Simulation summary

ωB97M-V//ωB97X-D3(BJ) predicts that gaseous Fe(OAc)3 (name: tris(acetato)iron) has an O 2p character of the orbital vacated on vertical ionization of 81 %, a Fe 3d character of the orbital vacated on vertical ionization of 14 % and an rms radius of the hole orbital for vertical ionization of 2.0 Å.